DFT results

Compound	Symmetry	Case	Method	Remark	Result
SnCsTe₃	P1̄, no. 2	-	DFT (r2SCAN)	-	conduction-band effective mass 0.72 m0
TaZrSeTe₃	P3m1, no. 156	(0001) in-plane biaxial strain of -0.5%	r2SCAN+D3(BJ)	without LO-TO splitting	highest-frequency Γ mode without LO–TO splitting 259 cm-1
In₂Se₅S	P1, no. 1	-	r2SCAN+D3(BJ)	-	avg. distance from S to its 2 NNs 2.511 angstrom
AgSr₂LiO₄	P4/mmm, no. 123	-	DFT-PBEsol	doubtful: two programs disagree under PBEsol	direction-averaged hole mass m_h (harmonic mean) 0.955 m0
VTa₂CN₂	Pm, no. 6	-	PET-OMAD-S (machine-learned potential)	-	volume 11 Å³ per atom
IrAuTe₂	R3̄m, no. 166	-	DFT (LDA)	doubtful: the gap is so narrow that the bands may be crossed or inverted	computed minimum direct band gap 1.040 eV
Al₂Ga₂InAs₅	Imm2, no. 44	-	PET-OMAD-S (machine-learned potential)	-	elastic Debye temperature θ_D 303.7 K
YLiCs₂I₆	Fm3̄m, no. 225	-	DFT-PBEsol	without LO-TO splitting	highest-frequency Γ mode without LO–TO splitting 210 cm-1
Co4HfNbSi4	Cmmm	+1.6% uniaxial strain along [100]	MACE-MPA-0 (machine-learned potential)	-	lowest zone-center optical phonon frequency (negative if imaginary) 73.07 cm-1
SnPb₂S₂Se	I4/mmm, no. 139	-	DFT-PBEsol	-	volume 26 Å³ per atom
Cu₃AuNi₂	P4/mmm, no. 123	-	optPBE-vdW	-	E_f 0.0 eV/atom
B4NAs3	Pmm2	-	DFT (r2SCAN)	-	volume 12 Å³ per atom